aluminium nitride, Ti_Al–Ge_Al, charge -1, spin 1/2, about Cs symmetry, nucleus: Al with 4 N at 1.80 to 1.91 Å, 3.05 Å from the atom with the most spin, mean of 2 alike / PBEsol on HSE06 geometries / ²⁷Al nuclear quadrupole coupling constant (NQCC) -6.25 MHz / spin-up minus spin-down electron count in the atom's Voronoi cell 0.004 electrons
α-Al2O3 in R-3c, Zn on Al's site next to a vacancy of O, charge 0, spin 1/2, about C1 symmetry, nucleus: Al with 5 O at 1.83 to 1.95 Å, 3.09 Å from the atom with the most spin / PBEsol on HSE06 geometries / ²⁷Al nuclear quadrupole coupling constant (NQCC) 6.87 MHz / spin-up minus spin-down electron count in the atom's Voronoi cell 0.183 electrons